DFT results

Q: What does DFT (LDA) give for BiMgTlBr$_{6}$ (P312)?
A: The mean electron effective mass is 0.83 m_e.

Task: estimate the WC result for Sr2AuO2Br (R-3m).
Answer: mean electron effective mass 0.65 m_e

Q: What does DFT (r2SCAN) give for GaAlAsSb (Pmc21)?
A: The mean electron effective mass is 0.09 m_e.

Task: estimate the DFT (PBEsol) result for CsNaCdS2 (I-4m2).
Answer: mean electron effective mass 0.24 m_e

Task: estimate the optB88-vdW result for half-Heusler BiRhZr (remark: doubtful).
Answer: mean electron effective mass 0.72 m_e

Q: What does DFT (LDA) give for K$_{3}$F$_{2}$Br (Immm)?
A: The mean electron effective mass is 0.45 m_e.

Task: estimate the DFT (PBEsol) result for Na$_{4}$Au$_{2}$PBi (Amm2) (remark: doubtful: the gap is so narrow that the bands may be inverted).
Answer: mean electron effective mass 0.10 m_e

Task: estimate the hybrid DFT (HSE06) result for CdCu$_{2}$SiSe$_{2}$Te$_{2}$ (Fmm2).
Answer: mean electron effective mass 0.13 m_e

Q: What does SOGGA give for CsSnH2Br (Cm)?
A: The mean electron effective mass is 0.50 m_e.

Q: What does DFT (PBEsol) give for Sc$_{2}$Ba$_{3}$O$_{6}$ (I4/mmm)?
A: The mean electron effective mass is 1.09 m_e.

Task: estimate the AM05 result for RhLiS$_{2}$ (P$\bar{3}$m1).
Answer: mean electron effective mass 0.60 m_e

Task: estimate the DFT (r2SCAN) result for LiMgRhH6 (F-43m).
Answer: mean electron effective mass 0.49 m_e

Task: estimate the MS1 result for In5P3S3 (Pmm2).
Answer: mean electron effective mass 0.15 m_e

Task: estimate the DFT (PBEsol) result for AgNaS (P4/nmm) (remark: doubtful: the gap is so narrow that the bands may be inverted).
Answer: mean electron effective mass 0.08 m_e

Q: What does DFT (r2SCAN) give for Li2RbAsBr6 (No. 148)?
A: The mean electron effective mass is 1.00 m_e.

Q: What does DFT (r2SCAN) give for Na2KPO4 (I-42m)?
A: The mean electron effective mass is 0.50 m_e.

Q: What does DFT (r2SCAN) give for Li6AsP (P-3m1) (2 + 2 superlattice)?
A: The mean electron effective mass is 0.30 m_e.

Q: What does r2SCAN+SOC give for beta-silyl rubidium?
A: The mean electron effective mass is 0.70 m_e.

Q: What does DFT (PBEsol) give for RhLiSSe (R3m)?
A: The mean electron effective mass is 0.31 m_e.

Task: estimate the r2SCAN+D3(BJ)-ATM result for BiYNa$_{2}$Te$_{2}$Se$_{2}$ (P2/m) (remark: doubtful).
Answer: mean electron effective mass 0.36 m_e

Task: estimate the DFT (r2SCAN) result for Sb$_{2}$GaN$_{2}$As (P3m1).
Answer: mean electron effective mass 0.15 m_e

Task: estimate the DFT (PBEsol) result for Ca2LaTaO6 (R-3).
Answer: mean electron effective mass 0.76 m_e

Q: What does MGGAC give for Ga$_{3}$BP$_{3}$Bi (Amm2)?
A: The mean electron effective mass is 0.26 m_e.

Q: What does rVV10 give for I$_{4}$BrCl (P1) (remark: doubtful)?
A: The mean electron effective mass is 1.08 m_e.